First-principles data

At the r²SCAN level, an O atom (bonded to 2 Ga and 1 Zn; 2.72 Å from the defect) at an O vacancy holding one H (charge -1; as H on metal; the missing O was bonded to 1 Ga and 2 Zn; nearest metals Ga at 1.8 Å, Zn at 1.9 Å, Zn at 2.5 Å, Ga at 2.9 Å and Zn at 3.4 Å) in amorphous 1:3:6 indium-gallium-zinc oxide (remark: such values missed their lab check; a learned potential made the glass; it may ionize in a larger cell; metals trap two of the electrons, and in HSE06 such forms are almost never as stable as charge +1) shows a C_Q(¹⁷O) of 4.18 MHz and an asymmetry η_Q of the quadrupole coupling tensor of 0.25.

At the LAK on r2SCAN geometries level, an O atom (bonded to 3 In and 1 Ga at 1.88 to 2.39 Å) in amorphous In-Ga-Zn oxide (In:Ga:Zn = 1:2:1) (defect-free, quenched sample 8) (remark: such values missed their lab check; a learned potential made the glass) shows a C_Q(¹⁷O) of -2.24 MHz.

At the r²SCAN level, an O atom (bonded to 1 In and 2 Ga; 3.04 Å from the defect) at interstitial H (charge +1; as a hydroxyl; nearest metals Ga at 2.4 Å, Ga at 2.6 Å, Ga at 2.9 Å, Ga at 2.9 Å and In at 3.1 Å) in amorphous In-Ga-O with In:Ga = 1:5 (remark: such values missed their lab check; a learned potential made the glass; includes a lasting rearrangement of the glass) shows a C_Q(¹⁷O) of 4.58 MHz and an asymmetry η_Q of the quadrupole coupling tensor of 0.82.

According to LAK on r2SCAN geometries, an O atom (bonded to 2 Ga and 2 Zn at 1.87 to 2.22 Å) in amorphous Ga-Zn oxide (Ga:Zn = 5:1) (defect-free, quenched sample 5) (remark: such values missed their lab check; a learned potential made the glass; the sign means little, as η is near 1) has a C_Q(¹⁷O) of -3.16 MHz.

According to r²SCAN, an O atom (bonded to 2 In, 1 Ga and 1 Zn; 3.40 Å from the defect) at an O vacancy (charge 0; the missing O was bonded to 1 In and 2 Zn; nearest metals Zn at 1.8 Å, In at 1.8 Å, Zn at 1.8 Å, In at 3.4 Å and In at 3.4 Å) in amorphous 1:3:2 indium-gallium-zinc oxide (remark: such values missed their lab check; a learned potential made the glass) has a C_Q(¹⁷O) of -2.36 MHz and an asymmetry η_Q of the quadrupole coupling tensor of 0.86.

At the r²SCAN level, an O atom (bonded to 1 In, 1 Ga and 2 Zn; 3.31 Å from the defect) at interstitial H (charge -1; as a hydroxyl; nearest metals Zn at 2.7 Å, In at 2.7 Å, In at 3.1 Å, Zn at 3.2 Å and Ga at 3.3 Å) in amorphous 1:4:1 indium-gallium-zinc oxide (remark: such values missed their lab check; a learned potential made the glass; metals trap two of the electrons, and in HSE06 such forms are almost never as stable as charge +1) shows a C_Q(¹⁷O) of 2.32 MHz and an asymmetry η_Q of the quadrupole coupling tensor of 0.86.

According to LAK on r2SCAN geometries, an O atom (bonded to 2 Ga and 1 Zn; 3.45 Å from the defect) at interstitial H (charge +1; as a hydroxyl; nearest metals Ga at 2.6 Å, In at 2.7 Å, In at 2.7 Å, Zn at 3.2 Å and Ga at 3.2 Å) in amorphous In-Ga-Zn oxide (In:Ga:Zn = 2:3:1) (remark: such values missed their lab check; a learned potential made the glass; includes a lasting rearrangement of the glass) has a C_Q(¹⁷O) of 5.30 MHz.

At the HSE06 on r2SCAN geometries level, an O atom (bonded to 2 In and 2 Ga; 3.76 Å from the defect) at an O vacancy (charge +2; the missing O was bonded to 2 In and 1 Ga; nearest metals Ga at 2.0 Å, In at 2.2 Å, In at 2.6 Å, In at 3.0 Å and Ga at 3.4 Å) in amorphous In-Ga-O with In:Ga = 2:1 (remark: such values missed their lab check; a learned potential made the glass) shows a C_Q(¹⁷O) of 4.00 MHz.

According to HSE06 on r2SCAN geometries, an O atom (bonded to 3 Ga; 3.12 Å from the defect) at an O vacancy with one H 3.4 Å away (charge +1; as H on metal; the missing O was bonded to 1 In and 3 Ga; the metals nearest to the vacant site are Ga at 1.8 Å, Ga at 2.0 Å, Ga at 2.2 Å, In at 2.7 Å and Ga at 3.3 Å) in amorphous In-Ga-O with In:Ga = 1:2 (remark: such values missed their lab check; a learned potential made the glass) has a C_Q(¹⁷O) of 5.80 MHz.

At the r²SCAN level, an O atom (bonded to 2 Ga and 1 Zn; 2.69 Å from the defect) at interstitial H (charge -1; as H on metal; nearest metals Ga at 1.5 Å, Ga at 2.5 Å, Ga at 2.8 Å, Ga at 3.0 Å and Ga at 3.1 Å) in amorphous Ga-Zn-O with Ga:Zn = 2:1 (remark: such values missed their lab check; a learned potential made the glass; usually not the lowest form at this charge) shows a C_Q(¹⁷O) of 4.93 MHz and an asymmetry η_Q of the quadrupole coupling tensor of 0.60.

According to r²SCAN, an O atom (bonded to 4 In; 2.73 Å from the defect) at interstitial H (charge +1; as a hydroxyl; nearest metals Ga at 2.4 Å, In at 2.6 Å, In at 2.7 Å, Zn at 2.8 Å and In at 3.0 Å) in amorphous 3:1:1 indium-gallium-zinc oxide (remark: such values missed their lab check; a learned potential made the glass; the sign means little, as η is near 1) has a C_Q(¹⁷O) of 2.08 MHz and an asymmetry η_Q of the quadrupole coupling tensor of 0.99.

At the LAK on r2SCAN geometries level, an O atom (bonded to 2 In and 2 Zn; 3.13 Å from the defect) at an O vacancy (charge 0; the missing O was bonded to 1 Ga and 3 Zn; nearest metals Ga at 1.6 Å, Zn at 1.7 Å, Zn at 1.9 Å, Zn at 2.4 Å and Zn at 3.4 Å) in amorphous 2:1:3 indium-gallium-zinc oxide (remark: such values missed their lab check; a learned potential made the glass) shows a C_Q(¹⁷O) of -2.25 MHz.

According to HSE06 on r2SCAN geometries, an O atom (bonded to 4 In; 3.08 Å from the defect) at interstitial H (charge -1; as H on metal; nearest metals In at 1.8 Å, In at 2.6 Å, In at 2.9 Å, In at 3.0 Å and In at 3.1 Å) in amorphous 10:1:1 indium-gallium-zinc oxide (remark: such values missed their lab check; a learned potential made the glass; the structure isn't a minimum in HSE06; usually not the lowest form at this charge) has a C_Q(¹⁷O) of -2.84 MHz.

According to HSE06 on r2SCAN geometries, an O atom (bonded to 2 Ga and 2 Zn; 3.28 Å from the defect) at an O vacancy holding one H (charge +1; as H on metal; the missing O was bonded to 2 Ga and 1 Zn; nearest metals Ga at 1.8 Å, Ga at 1.9 Å, Zn at 2.6 Å, Zn at 2.9 Å and Ga at 3.3 Å) in amorphous Ga-Zn-O with Ga:Zn = 1:1 (remark: such values missed their lab check; a learned potential made the glass) has a C_Q(¹⁷O) of -2.52 MHz.

According to LAK on r2SCAN geometries, an O atom (bonded to 2 Ga; 3.35 Å from the defect) at an O vacancy with one H 4.3 Å away (charge +1; as H on metal; the missing O was bonded to 3 Ga and 1 Zn; the metals nearest to the vacant site are Ga at 2.1 Å, Zn at 2.2 Å, Ga at 2.4 Å, Ga at 2.5 Å and Ga at 3.1 Å) in a-InGaZnO4 (low density, 5.53 g/cc) (remark: such values missed their lab check; a learned potential made the glass; the structure isn't a minimum in HSE06) has a C_Q(¹⁷O) of 4.75 MHz.

At the r²SCAN level, an O atom (bonded to 4 Zn; 3.06 Å from the defect) at interstitial H (charge -1; as H on metal; nearest metals Zn at 1.6 Å, In at 1.9 Å, Zn at 2.4 Å, Zn at 3.1 Å and Zn at 3.4 Å) in amorphous In-Zn oxide (In:Zn = 1:3) (remark: such values missed their lab check; a learned potential made the glass; usually not the lowest form at this charge) shows a C_Q(¹⁷O) of 1.33 MHz and an asymmetry η_Q of the quadrupole coupling tensor of 0.49.